Simulation summary

[LDA] Hf2TiSe6 [C2/m] (remark: doubtful: it includes the strain energy of another functional's geometry): formation energy = -1.22 eV/atom
[HSE06] Ga3BSb4 [P-4m2]: D_calc = 5.672 g/cm3, mean nearest-neighbour distance = 2.538 Å, lattice constant a = 4.157 Å, cell parameter along the c axis = 11.98 Å, average nearest-neighbor distance at the 4-coordinate Sb site = 2.565 Å
[r2SCAN] HgMoO4 [C2/c], +2.4% uniaxial strain along [100], other dimensions held (remark: without LO-TO splitting): highest Γ-point phonon frequency = 925 cm-1
[r²SCANh] K6B2SbAsP2 [P1] (remark: doubtful: it includes the strain energy of another functional's geometry): energy of mixing ΔE_mix (reference states: K6B2AsP3 and K6B2Sb3As, both in space group P1) = -0.147 meV atom⁻¹
[PBEsol] In2Ga3P4Sb [R3m], -1.6% biaxial strain in the (0001) plane: strain energy = 5.712 meV atom⁻¹, mean in-plane stress (negative in compression) = -2.451 GPa
[r2SCAN] InGa4P3As2 [R3m], +1% uniaxial strain along [11-20] (remark: without LO-TO splitting): highest Γ-point phonon frequency = 379 cm-1
[r²SCAN+D3(BJ)] SnWMoS6 [Cm], +2% uniaxial strain along [010]: strain energy = 4.542 meV atom⁻¹, uniaxial stress (+ tensile, − compressive) = 3.633 GPa
[MACE-MPA-0 (machine-learned potential)] Ag2O [Fm-3m]: minimum optical phonon frequency ω_min at the Γ point (imaginary modes negative) = 52.46 cm-1
[PBEsol] Ca2AlGaTa2O10 [C2]: volume per atom = 12.7 Å3/atom
[MS-PBEl] Li5AlO4 [P2/m]: CBM effective mass = 0.57 m_e
[r²SCAN+D3(BJ)-ATM] Cs2Ge2TeSeS4 [P1] (remark: doubtful: it includes the strain energy of another functional's geometry): energy of mixing ΔE_mix (reference states: CsGeTeS2 and CsGeSeS2, both in space group P1) = 5.703 meV atom⁻¹
[r2SCAN] In3BSbPAs2 [Cm]: density of electronic states g(E) within roughly 0.2 eV on either side of the Fermi level = 0.056 states/eV per atom
[PBEsol] Ti3Nb3Au2 [R32]: intrinsic resistivity at 300 K = 62.8 μΩ cm
[r2SCAN] HfNbRuZn [I4/mmm], +3.38% shear strain between [001] and [110] (remark: without LO-TO splitting): highest Γ-point phonon frequency = 219 cm-1
[r²SCAN+rVV10] Ge3Sb2SeTe5 [R3m]: volume per atom = 28.7 Å3/atom
[LDA] ordered BaS0.25Se0.75 [Cmmm], -2.4% biaxial strain in the (100) plane: calculated minimum vertical band gap = 1.762 eV